First-principles data

We ran SCAN+rVV10 on niobium disulfide (NbS2) (R-3m, rhombohedral) (uniaxial [11-20] strain of -3%) and found that its density of states within about 0.2 eV of the Fermi energy is 0.547 states/eV per atom and its average v_F is 4.797 10⁵ m/s.

We ran r²SCAN+D3(BJ) on Ga2AlN2Sb (P6_3mc, hexagonal) (P = 1 GPa) (remark: doubtful) and found that its density of states within about 0.4 eV of the Fermi energy is 0.179 states/eV per atom.